Simulation summary

## SrCuGaN (P4/nmm)
PET-MAD-S 1.6 (machine-learned potential) results
isotropic shear modulus μ (Hill approximation): 33.79 GPa
VRH Young's modulus: 89.08 GPa
C11: 121.1 GPa
C12: 49.44 GPa
C13: 66.02 GPa
C33: 135.1 GPa

## HfTiC (R3m), 1 + 1 superlattice
PET-OMAD-S (machine-learned potential) results
isotropic shear modulus μ (Hill approximation): 67.37 GPa
VRH Young's modulus: 172.7 GPa
highest zone-center phonon frequency of the computed cell: 683.2 1/cm
ν (Hill average): 0.282
longitudinal wave velocity of the polycrystalline aggregate: 4.960 km s⁻¹
S-wave velocity of the polycrystalline material: 2.734 km s⁻¹

## B1 yttrium(III) nitride
GGA-PBEsol results
isotropic shear modulus μ (Hill approximation): 128.7 GPa
VRH Young's modulus: 308.6 GPa
C11: 348.2 GPa
C12: 82.40 GPa
C44: 125.9 GPa
ν (Hill average): 0.199

## zinc-blende CdSe (F-43m)
GGA-PBEsol results
isotropic shear modulus μ (Hill approximation): 15.31 GPa
VRH Young's modulus: 41.86 GPa
C11: 63.94 GPa
C12: 46.70 GPa
C44: 22.49 GPa
ν (Hill average): 0.367
experiment: CdSe (F-43m): Young's modulus 53 GPa (film, on GaSb (211)B substrate, nanoindentation); CdSe (P63mc): shear modulus 15 GPa (polycrystal, 298 K), Poisson's ratio 0.37

## SiGeSe₂S₂ (P2₁), 2:2 superlattice
PET-MAD-S 1.6+D3(BJ) (machine-learned potential) results
isotropic shear modulus μ (Hill approximation): 10.43 GPa
VRH Young's modulus: 26.02 GPa
ν (Hill average): 0.248

## Mn₂Rh₂Co₂AlGa (P4̄m2), 1:1 superlattice
SevenNet-l3i5 (machine-learned potential) results
isotropic shear modulus μ (Hill approximation): 38.06 GPa
VRH Young's modulus: 105.7 GPa
ν (Hill average): 0.388
longitudinal wave velocity of the polycrystalline aggregate: 4.941 km s⁻¹
S-wave velocity of the polycrystalline material: 2.111 km s⁻¹
Debye temperature (elastic): 303.0 K

## MnRhZn₂ (P4/mmm)
MACE-MPA-0 (machine-learned potential) results
isotropic shear modulus μ (Hill approximation): 51.31 GPa
VRH Young's modulus: 136.9 GPa
C11: 195.9 GPa
C12: 122.7 GPa
C13: 122.9 GPa
C33: 140.8 GPa

## Hf2Zr2C2SeS (P-6m2), 1 + 1 superlattice
PET-OMAD-S (machine-learned potential) results
isotropic shear modulus μ (Hill approximation): 109.4 GPa
VRH Young's modulus: 267.6 GPa
C11: 276.7 GPa
C12: 88.03 GPa
C13: 102.5 GPa
C33: 311.2 GPa

## SrYLuH₈ (Pmmm), 1:1 superlattice
PET-OMAD-S (machine-learned potential) results
isotropic shear modulus μ (Hill approximation): 29.88 GPa
VRH Young's modulus: 72.87 GPa
highest zone-center phonon frequency of the computed cell: 1308 1/cm
ν (Hill average): 0.219
longitudinal wave velocity of the polycrystalline aggregate: 4.577 km s⁻¹
S-wave velocity of the polycrystalline material: 2.744 km s⁻¹

## Nd2MnReGe2 (P-4m2), 1 + 1 superlattice
PET-OMat-S (machine-learned potential) results
isotropic shear modulus μ (Hill approximation): 36.45 GPa
VRH Young's modulus: 95.82 GPa
highest zone-center phonon frequency of the computed cell: 229.8 1/cm
ν (Hill average): 0.314
longitudinal wave velocity of the polycrystalline aggregate: 3.910 km s⁻¹
S-wave velocity of the polycrystalline material: 2.034 km s⁻¹

## ZrSnSe₂S₂ (P4̄), 2:2 superlattice
PET-OMat-S (machine-learned potential) results
isotropic shear modulus μ (Hill approximation): 5.38 GPa
VRH Young's modulus: 13.44 GPa
ν (Hill average): 0.250
longitudinal wave velocity of the polycrystalline aggregate: 2.116 km s⁻¹
S-wave velocity of the polycrystalline material: 1.223 km s⁻¹
Debye temperature (elastic): 125.7 K

## KInO₂ (P6₃/mmc)
SevenNet-0 (machine-learned potential) results
isotropic shear modulus μ (Hill approximation): 39.40 GPa
VRH Young's modulus: 102.2 GPa
C11: 162.2 GPa
C12: 70.94 GPa
C13: 37.86 GPa
C33: 145.9 GPa

## Ta₂Mo₃W₃ (Pmmm), 1:1 superlattice
PET-OMAD-S (machine-learned potential) results
isotropic shear modulus μ (Hill approximation): 94.83 GPa
VRH Young's modulus: 253.0 GPa
ν (Hill average): 0.334
longitudinal wave velocity of the polycrystalline aggregate: 4.936 km s⁻¹
S-wave velocity of the polycrystalline material: 2.464 km s⁻¹
Debye temperature (elastic): 326.9 K

## B1 lead monoselenide
PET-MAD-S 1.6 (machine-learned potential) results
isotropic shear modulus μ (Hill approximation): 22.01 GPa
VRH Young's modulus: 57.20 GPa
C11: 111.7 GPa
C12: 15.48 GPa
C44: 12.24 GPa
ν (Hill average): 0.299
experiment: shear modulus 25.9 GPa (clausthalite), Young's modulus 64.8 GPa, C11 123.7 GPa (rock salt, 298 K), C12 19.7 GPa (rock salt, 77.4 K), C44 16 GPa (cubic), Poisson's ratio 0.29 (300 K, ultrasonic pulse-echo)

## Zr₂Ti₂Mn₃Rh (P4mm), 2:2 superlattice
PET-OMat-S (machine-learned potential) results
remark: doubtful: it relaxed to a cell whose proportions differ from the given one's by over 8%
isotropic shear modulus μ (Hill approximation): 53.54 GPa
VRH Young's modulus: 143.3 GPa
highest zone-center phonon frequency of the computed cell: 291.9 1/cm
ν (Hill average): 0.339
longitudinal wave velocity of the polycrystalline aggregate: 5.417 km s⁻¹
S-wave velocity of the polycrystalline material: 2.676 km s⁻¹

## BaLiAgGa (P2₁/m), 2:2 superlattice
SevenNet-l3i5 (machine-learned potential) results
isotropic shear modulus μ (Hill approximation): 12.06 GPa
VRH Young's modulus: 32.45 GPa
ν (Hill average): 0.345
longitudinal wave velocity of the polycrystalline aggregate: 3.199 km s⁻¹
S-wave velocity of the polycrystalline material: 1.554 km s⁻¹
Debye temperature (elastic): 173.8 K

## Y₃Sc₃Zn₂N₂ (R3̄m), 1:1 superlattice
PET-MAD-S 1.6 (machine-learned potential) results
isotropic shear modulus μ (Hill approximation): 67.11 GPa
VRH Young's modulus: 159.8 GPa
ν (Hill average): 0.190
longitudinal wave velocity of the polycrystalline aggregate: 5.985 km s⁻¹
S-wave velocity of the polycrystalline material: 3.701 km s⁻¹
Debye temperature (elastic): 455.5 K

## TaTiIr₁₀ (Pmmm), 1:1 superlattice
SevenNet-0 (machine-learned potential) results
isotropic shear modulus μ (Hill approximation): 61.92 GPa
VRH Young's modulus: 174.2 GPa
ν (Hill average): 0.407
longitudinal wave velocity of the polycrystalline aggregate: 4.437 km s⁻¹
S-wave velocity of the polycrystalline material: 1.756 km s⁻¹
Debye temperature (elastic): 241.1 K

## Sr2LiCuP2 (Pmm2), 2 + 2 superlattice
HSE12 results
isotropic shear modulus μ (Hill approximation): 39.63 GPa
VRH Young's modulus: 96.04 GPa
ν (Hill average): 0.212
longitudinal wave velocity of the polycrystalline aggregate: 5.241 km s⁻¹
S-wave velocity of the polycrystalline material: 3.169 km s⁻¹
Debye temperature (elastic): 374.6 K

## silver gallium disulfide (AgGaS₂) (P4̄m2)
r²SCAN results
isotropic shear modulus μ (Hill approximation): 22.22 GPa
VRH Young's modulus: 60.19 GPa
C11: 113.1 GPa
C12: 31.15 GPa
C13: 58.09 GPa
C33: 103.0 GPa
experiment: AgGaS2 (I-42d): shear modulus 19 GPa, Young's modulus 52 GPa

## Ca₂MoWO₈ (P2/c), 2:2 superlattice
PET-OMat-S (machine-learned potential) results
isotropic shear modulus μ (Hill approximation): 27.42 GPa
VRH Young's modulus: 73.15 GPa
ν (Hill average): 0.334
longitudinal wave velocity of the polycrystalline aggregate: 4.691 km s⁻¹
S-wave velocity of the polycrystalline material: 2.342 km s⁻¹
Debye temperature (elastic): 328.5 K

## PtAuAg₂ (R3m)
MACE-MPA-0 (machine-learned potential) results
isotropic shear modulus μ (Hill approximation): 36.10 GPa
VRH Young's modulus: 99.02 GPa
C11: 199.7 GPa
C12: 105.6 GPa
C13: 89.70 GPa
C33: 187.7 GPa

## BaPdAgSb₂ (P4/nmm)
PET-MAD-S 1.6 (machine-learned potential) results
isotropic shear modulus μ (Hill approximation): 26.49 GPa
VRH Young's modulus: 69.84 GPa
C11: 101.8 GPa
C12: 36.95 GPa
C13: 52.53 GPa
C33: 88.97 GPa

## In3Ga3As2Sb4 (C222), 1 + 1 superlattice
MACE-MPA-0 (machine-learned potential) results
isotropic shear modulus μ (Hill approximation): 17.03 GPa
VRH Young's modulus: 45.83 GPa
ν (Hill average): 0.345
longitudinal wave velocity of the polycrystalline aggregate: 3.277 km s⁻¹
S-wave velocity of the polycrystalline material: 1.592 km s⁻¹
Debye temperature (elastic): 183.3 K